gas-phase dissociation ZrF(NMe2) → Zr(NMe2) + F | ωB97M-V//ωB97X-D3(BJ) (remark: not checked against measurements; a ground state's spin is unsure) | bond strength (BDE, 0 K) 6.60 eV
an extra Sn atom in amorphous AlN, charge 0, mean over cells' lowest sites | r²SCAN+rVV10 on r²SCAN geometries (remark: not checked against measurements; a learned potential made the glass; the glass settled further in some cells) | incorporation energy with respect to bulk Sn 2.42 eV | solution energy relative to a free tin atom -0.96 eV
electron ionization of gaseous GaH$_3$(NH$_3$) with neutral loss of GaH$_3$ to leave NH$_3$⁺ and 2 free electrons | CCSD(T)//ωB97X-D3(BJ) (remark: not checked against measurements) | minimum energy thermochemically required for the reaction at 0 K 10.97 eV
gas-phase conversion of TaF$_5$ to Ta(SiHCl$_2$)F$_4$ via silylation by SiH$_2$Cl$_2$ with release of HF | PW6B95-D3(BJ)//ωB97X-D3(BJ) (remark: not checked against measurements) | ΔH$_r$(T = 298 K) 171.6 kJ/mol
polar orthorhombic HfO$_2$ (space group Pca2$_1$), Ta$_{Hf}$ center, lowest-energy configuration for each charge state | r2SCAN (remark: not checked against measurements) | minimum principal component of the elastic dipole tensor, charge state +1, Fermi level at the valence band maximum (positive for expansion) -7.1 eV | intermediate principal component of the defect elastic dipole in charge state +1, Fermi energy at the valence-band maximum, positive for a defect that expands the host -5.3 eV | highest elastic dipole principal value for the defect with charge +1, Fermi level at the top of the valence band (expansion positive) -1.8 eV
Si, Ge$_{Si}$-Sn$_{Si}$, net charge 0 e | r2SCAN (remark: such values missed their lab check; one k-point can split like atoms by about 0.3 eV; the frozen core may make Si's shifts 10 to 20% too large) | initial-state Si 2p core-level shift (CLS) in binding energy vs. pristine bulk, mean over 3 atoms 3.0 Å from the defect centre 0.04 eV | initial-state Si 2p core-level shift (CLS) in binding energy vs. pristine bulk, mean over 3 atoms 3.2 Å from the defect centre -0.11 eV | initial-state Si 2p core-level shift (CLS) in binding energy vs. pristine bulk, mean over 5 atoms 4.0 Å from the defect centre 0.02 eV | initial-state Si 2p core-level shift (CLS) in binding energy vs. pristine bulk, mean over 3 atoms 4.8 Å from the defect centre -0.03 eV
InGaZnO$_4$:Ge (R3m, 25% substitution on the Ga site, [Ge] = 3.1×10²¹ cm⁻³), periodically doped crystal, Ga and Zn segregated by layer, neutral dopants, cell held at the pristine r2SCAN size and shape, no spin-orbit interaction | HSE06 on r²SCAN geometries (remark: not checked against measurements; the Fermi level is uncertain) | electron Fermi energy referenced to the conduction band edge 2.076 eV
clean Al(110) surface after uptake of 6.7 Cl atoms/nm², reaction 1/2 Cl2(g) → Cl(surface), 0.90 nm² surface cell | r²SCAN+rVV10 (remark: this method missed its lab check) | mean ΔE$_{rxn}$ from zero up to this coverage -2.49 eV | average ΔE of reaction over the coverage range from 4.4 per nm² to the present coverage -2.46 eV
CCHC adsorbed on Ir(111) | rev-vdW-DF2 | shortest C-Ir distance (adsorbate C, surface Ir) 1.99 Å | longest C-C bond length in the adsorbate 1.48 Å | C–H bond distance in the adsorbate 1.09 Å
an O vacancy in amorphous Ga-Zn oxide (Ga:Zn = 5:1), 174-atom sample no. 7, Fermi level at the conduction band minimum, against ½O2 | HSE06 (relaxed in HSE06) (remark: a learned potential made the glass; not checked against measurements) | site-minimum formation energy, charge +2 3.77 eV | site-minimum formation energy, charge 0 2.95 eV
gas-phase dissociation SnMe(OMe) → SnMe + OCH3 | ωB97M-V//ωB97X-D3(BJ) (remark: not checked against measurements) | bond strength (BDE, 0 K) 3.31 eV
CF$_2$/CoSi$_2$(111), clean surface, Si-Co-Si trilayer termination, adsorbed without dissociation, 0.91/nm² | vdW-DF2 (remark: not checked against measurements; at best metastable, as a reacted form is lower in r2SCAN+rVV10) | adsorption energy, defined as E(adsorbate/surface) − E(surface) − E(free adsorbate) -1.75 eV
In(EtCp) adsorbed on α-cristobalite SiO2(101) with 4.9 single silanols per nm², adsorbed without dissociation, 0.61/nm² | r²SCAN+rVV10 | Bader net charge on the adsorbed molecule or its fragments 0.06 e | vacuum level shift upon adsorption -0.44 eV
clean W(110), C atom (in C2H5; bonded to 2 H and C, and to 3 W of the surface) of reacted EtI (split into C2H5 (on W) and I (on W)), surface coverage 0.88 nm⁻² | r²SCAN ΔSCF on r²SCAN+rVV10 geometries (remark: its lab check passed, but had no case like this; other products may be lower) | C 1s core-electron binding energy (CEBE) from E$_F$ on a scale anchored to one measured line 284.96 eV
initially bare rutile TiO2(110), after replacing 5.2 O per nm² by 2 Cl each, reaction O(surface) + 2 HCl(g) → 2 Cl(surface) + H2O(g), 1.15 nm² cell | rev-vdW-DF2//r²SCAN+rVV10 (remark: not checked against measurements; a rebuilt layer, which a real surface needn't reach; sensitive to the slab's thickness) | mean ΔE$_{rxn}$ from zero up to this coverage -0.56 eV | average ΔE of reaction over the coverage range from 3.5 per nm² to the present coverage -0.04 eV
wurtzite AlN with Ti on 8.33% of the cation sites and C on 8.33% of the anion sites, unstressed, disorder represented by a single Al$_{44}$Ti$_4$C$_4$N$_{44}$ quasirandom cell | PBEsol | piezoelectrically stiffened longitudinal sound velocity along the c axis 10.07 km s⁻¹
bare NiAl(110), MoO2Cl2 adsorbed, 0.92 nm² cell | transition-state theory on r²SCAN+rVV10 (remark: not checked against measurements; a structure isn't fully relaxed) | Arrhenius activation energy of molecular desorption at 250 °C 2.59 eV | base-10 logarithm of the Arrhenius A factor for non-dissociative desorption in s⁻¹ at 250 °C 18.5 | log10 of the rate coefficient for molecular desorption in s⁻¹ at 150 °C -12.3 | log10 of the rate coefficient for molecular desorption in s⁻¹ at 250 °C -6.4 | log10 of the rate coefficient for molecular desorption in s⁻¹ at 350 °C -2.4 | log10 of the rate coefficient for molecular desorption in s⁻¹ at 450 °C 0.4
amorphous Ga-Zn oxide (Ga:Zn = 1:1), Zn atom (neighbours O at 1.90, 1.91, 2.05 and 2.07 Å; nearest metal Ga at 2.81 Å; 2.26 Å from the defect) at an O vacancy (charge +1; the missing O was bonded to 1 Ga and 2 Zn; nearest metals Ga at 1.6 Å, Zn at 1.8 Å, Zn at 2.3 Å, Ga at 3.1 Å and Ga at 3.5 Å) | LAK on r²SCAN geometries (remark: a learned potential made the glass; this form is never the stable one in HSE06) | N$_s$↑ − N$_s$↓ in the atom's PAW sphere -0.003 electrons | α minus β p-electron population in the atom's PAW sphere -0.002 electrons | d spin density integrated over the atom's PAW sphere 0.009 electrons
elementary step CHCHCH* + * → C$_2$H$_2$* + CH* on Si-terminated NiSi$_2$(111) | optB88-vdW//rev-vdW-DF2 (remark: not checked against measurements) | reaction energy with each species adsorbed separately 1.11 eV
gaseous LaCl3, name: lanthanum trichloride | ωB97X-D3(BJ) | harmonic normal-mode frequency no. 1 of 6 counted from the lowest 26 cm^-1 | harmonic normal-mode frequency no. 2 of 6 counted from the lowest 73 cm^-1 | harmonic normal-mode frequency no. 3 of 6 counted from the lowest 76 cm^-1 | harmonic normal-mode frequency no. 4 of 6 counted from the lowest 323 cm^-1 | harmonic normal-mode frequency no. 5 of 6 counted from the lowest 346 cm^-1 | harmonic normal-mode frequency no. 6 of 6 counted from the lowest 346 cm^-1
CHNH$_2$* dissociation into NH$_2$* and CH* on Rh(111) | rev-vdW-DF2 (remark: this method missed its lab check) | E$_{TS}$ − E$_{IS}$, with the adsorbed reactant as initial state 1.04 eV
Fe (space group Im$\bar{3}$m), fully relaxed (110)[1$\bar{1}$0] shear deformation | PBEsol | shortest Fe–Fe bond length at peak stress among bonds present in the unstrained crystal 2.42 Å | max. Fe-Fe interatomic distance at max. stress (zero-strain neighbor list) 3.15 Å
the gas-phase reaction [PbCl2]2 → 2 PbCl2 | PBE0-D3(BJ) (remark: not checked against measurements) | dissociation enthalpy at 298 K 126.7 kJ/mol | ΔS of reaction at T = 298 K and p = 1 bar 170 J/(mol K)
Ni solute at the Σ19 (116)/[1$\bar{1}$0] symmetrical tilt grain boundary of bcc Mo, replacing Mo at the most open boundary site, coverage of one solute atom per 0.61 nm² | r2SCAN (remark: this method missed its lab check) | dopant or impurity segregation energy, bulk Mo substitutional site as zero (negative if trapped) -0.26 eV
Ru(0001), with a quarter layer of O in hcp hollows (2×2), O atom (in CO; bonded to C) of reacted Cr(CO)6 (split into C5CrO5 (on Ru) and CO (on Ru)), coverage 0.99 per nm² | r²SCAN ΔSCF on r²SCAN+rVV10 geometries (remark: not checked against measurements; other products may be lower) | O 1s core-electron binding energy shift (ΔCEBE) relative to O bound to C in an isolated Cr(CO)$_6$ molecule once the adsorbate-free substrate's work function is added -2.96 eV | initial-state component of the O 1s binding energy shift with respect to O bound to C in gaseous Cr(CO)$_6$, vacuum-referenced by adding the adsorbate-free surface's work function -0.46 eV | final-state effect on the O 1s core-electron binding energy shift from O bonded to C in gaseous Cr(CO)$_6$, with energy scales aligned by adding the adsorbate-free surface's work function -2.50 eV
Cu (space group Fm$\bar{3}$m), (111) cleavage with Mg replacing Cu atoms at the fracture plane, Mg coverage 4.52 atoms nm⁻² or 1 per 4 primitive 1×1 cells, no net cell charge, cleavage through a 2.06 Å interlayer gap | PBEsol on rescaled r²SCAN geometries (remark: not checked against measurements) | change in rigid work of separation per Mg atom relative to the pure crystal -0.33 eV | maximum traction under rigid separation (estimated at the r2SCAN peak-traction opening) 21.5 GPa | peak traction change Δσ$_{max}$/σ$_{max}$,0 relative to the pure crystal (estimated at the r²SCAN peak opening) -9.4 %
one-layer-thick CuInP$_2$S$_6$ sheet with a CuInP$_2$S$_6$-type crystal structure, uniform polarization reversal at fixed lattice | r2SCAN (remark: not checked against measurements) | switching barrier 286.32 meV per 10-atom cell
the gas-phase dissociative electron attachment e⁻ + SiMe3(NiPr2) → SiMe3⁻ + NiPr2 | PBE0-D3(BJ)//ωB97X-D3(BJ) (remark: not checked against measurements) | minimum energy thermochemically required for the reaction at 0 K 2.99 eV
Mo(110) (bare) versus SiOCH, represented by methylated amorphous SiO$_2$ with 2.8 Si–CH$_3$ and 1.4 OH per nm², initial uptake of bis(ethylcyclopentadienyl)ruthenium after the inhibitor pyridine (100 Pa; a layer with a one-molecule gap in each cell wherever it stays), precursor supplied at 10 Pa | transition-state theory on optB88-vdW//r²SCAN+rVV10 (no better than guessing on published processes) (remark: r2SCAN+rVV10 missed its lab check on sticking probabilities; first steps on ideal surfaces, not a film's selectivity; one patch of a glass that a learned potential made; the limits are for a further step that takes 1 s or no time; the slab may have a lower form; this approach missed its lab check on selectivity; uptake on Mo(110) may be too high; uptake on SiOCH may be too high) | minimum log10 ratio of the uptake rate on Mo(110) to that on SiOCH at 150 °C 11.0 | upper estimate of log10 of the uptake rate on Mo(110) relative to SiOCH at 150 °C 14.7
(11$\bar{2}$0)-oriented α-AlF$_3$, reaction Al(Me2amd)* + F* + H(Me2amd)(g) → Al(Me2amd)2* + HF(g) (Me2amd = N,N'-dimethylacetamidinate) at a top Al atom (originally bonded to 5 F), 1.39 nm² surface cell | RPBE//r²SCAN+rVV10 (remark: not checked against measurements) | reaction energy of the ligand's uptake 1.11 eV
a-InGaZnO$_4$ (low density, 4.75 g/cc), Ga atom (neighbours O at 1.86, 1.89, 1.92, 1.97 and 2.05 Å; nearest metal Ga at 2.75 Å; 4.2 Å from the defect) at interstitial H (charge 0; as H on metal; nearest metals Zn at 1.6 Å, Ga at 3.5 Å, Ga at 4.1 Å, Ga at 4.2 Å and In at 4.4 Å) | r2SCAN (remark: a learned potential made the glass; this form is never the stable one in HSE06) | N$_s$↑ − N$_s$↓ in the atom's PAW sphere -0.002 electrons | α minus β p-electron population in the atom's PAW sphere -0.001 electrons | d spin density integrated over the atom's PAW sphere 0.000 electrons
supported Ta_5 cluster on bare TiC(100), unreacted with the surface | r²SCAN+rVV10 (remark: this method missed its lab check; rests on an intact structure that is metastable against reacting with the surface) | energy of the heaped or upright form less the flat-lying form 0.26 eV